Computed values

Mg$_{10}$Ni$_{5}$O$_{16}$ [I4/mmm, tetragonal]; r2SCAN+U; density: 4.54 g/cm^3; E$_{hull}$ (compound itself excluded from the hull): 45 meV atom⁻¹; DOS at E$_{F}$: 0.09 per eV per atom
NaLiBa$_{2}$F$_{6}$ [P$\bar{3}$m1, trigonal]; DFT-r2SCAN; density: 5.09 g/cm^3; cohesive energy (E$_{coh}$): 4.86 eV per atom
K$_{2}$CoMnO$_{4}$ [I$\bar{4}$, tetragonal]; r2SCAN+U; magnetic moment: 0.00 μB per atom
LuZn$_{3}$ [P6$_{3}$/mmc, hexagonal]; DFT-r2SCAN; heat of formation: -0.31 eV per atom
La$_{2}$Hg$_{3}$Cd [P6/mmm, hexagonal]; DFT-r2SCAN; heat of formation: -0.55 eV per atom
rhodochrosite (MnCO₃); r2SCAN+U fit to orders, Monte Carlo; T_N from exchange constants fitted to spin-configuration energies: 27 K; vs experiment: Néel temperature 32.2 K
CsReBr$_{2}$Cl$_{2}$ [C2/c, monoclinic]; r2SCAN+rVV10; heat of formation: -0.99 eV per atom
Na$_{3}$MnCrS$_{5}$ [C2/m, monoclinic]; DFT-PBE; mean atomic volume: 18.6 Å3/atom
CaNiIr$_{4}$ [P$\bar{6}$m2, hexagonal]; DFT-r2SCAN; magnetic moment: 0.00 μB per atom
Na$_{3}$InCl$_{6}$ [P$\bar{3}$1c, trigonal]; r2SCAN+rVV10; mean atomic volume: 24.9 Å3/atom
ReNF [P2$_{1}$/c, monoclinic]; DFT-r2SCAN; density: 10.05 g/cm^3; cohesive energy (E$_{coh}$): 5.37 eV per atom; DOS at E$_{F}$: 0.22 per eV per atom
LiZnFe$_{2}$O$_{4}$ [I$\bar{4}$m2, tetragonal]; DFT-r2SCAN; calculated min. direct gap: 0.60 eV
As$_{2}$SeS$_{2}$ [Cm, monoclinic]; r2SCAN+rVV10; calculated bandgap: 1.45 eV; vs experiment: As2SeS2 (amorphous): optical gap 1.79 eV (298 K, photon energy where absorption coefficient is about 8 cm-1, optical transmission)
BaThF$_{6}$ [P$\bar{6}$m2, hexagonal]; DFT-HSE06; calculated min. direct gap: 7.50 eV
Mn$_{2}$Rh$_{3}$TiTe$_{3}$ [Imm2, orthorhombic]; r2SCAN+rVV10; mean atomic volume: 19.2 Å3/atom
Gd$_{6}$NiSb$_{2}$ [P$\bar{6}$2m, hexagonal]; DFT-PBE; magnetic moment: 5.18 μB per atom